First-principles data

Within r2SCAN, interstitial Al diffusion in Mo<sub>2</sub>N (dimolybdenum nitride) in I4<sub>1</sub>/amd is found to have a Q<sub>Bader</sub>(Al), lowest-energy state of 1.35 e, an Al magnetic moment in the lowest-energy configuration of 0.0 μ_B, a defect relaxation volume in the ground state of 18.3 Å^3, a closest Al-Mo contact in the lowest-energy structure of 2.28 Å and a closest Al-N contact in the lowest-energy structure of 2.64 Å.
Within HSE06-D3(BJ) on r2SCAN+rVV10 geometries, bilayer SnSe<sub>2</sub> in antiparallel alignment as it slides from the AbC AcB to the AbC BaC configuration (vertical pressure P<sub>z</sub> = 8 GPa, site labels in bottom-up order, uppercase anions) (remark: not checked against measurements) is found to have a change in electrostatic potential difference across the slab (vacuum above minus vacuum below) of -170.6 mV and a half the magnitude of the change in 2D out-of-plane polarization on switching of 0.755 pC/m.
Within rev-vdW-DF2, atomic I adsorbed on Si-terminated C54-TiSi2(111) precovered with 8.8 Si per nm² (1.36 nm² cell) is found to have a q<sub>Bader</sub>(ads) of -0.41 e, an adsorption-induced work function change of 0.01 eV and a highest adsorbate normal-mode frequency (harmonic approximation) of 134 cm⁻¹.
The reaction SiHCl3 → SiHCl2* + Cl* on pristine Si(100) with tilted dimers in a p(2×2) arrangement (1.18 nm² supercell) was studied in r2SCAN+rVV10, where its Si-Si separation at the saddle point (bond formed in the reaction) equals 3.04 Å, its d<sub>TS</sub>(Cl–Si) of the bond formed in the reaction equals 2.39 Å, its Si–Cl separation at the saddle point for the bond that breaks equals 2.16 Å, its minimum possible magnitude of the transition state's imaginary frequency equals 87 cm⁻¹ and its ΔE<sub>ZPE</sub> of the transition state with respect to the isolated reactants equals 0.00 eV.